Simulation summary

rhombohedral Cs2 O1 (R-3m); r²SCAN (remark: doubtful); direction-averaged hole mass mh (harmonic mean) 3.737 mₑ
rutile TiO2 (P42/mnm), +2% uniaxial strain along [100], other dimensions held; GW (G₀W₀@PBEsol); calculated minimum direct band gap 3.354 eV; vs experiment: unstrained TiO2 (rutile, P42/mnm): smallest direct gap 3.2 eV
rhombohedral ordered Sc0.75Ga0.25N (R-3m), +2.25% uniaxial deformation along [11-20], cell otherwise fixed; GGA-PBEsol (remark: doubtful: the gap is so narrow that the bands may be inverted); direction-averaged hole mass mh (harmonic mean) 0.565 mₑ
trigonal Al1 Ba1 H1 Si1 (P3m1), ε_biax = +3% in the (10-10) plane, all other strains zero; GGA-PBEsol (remark: without LO-TO splitting); highest phonon wavenumber at q = 0 (without LO–TO splitting) 1209 cm^-1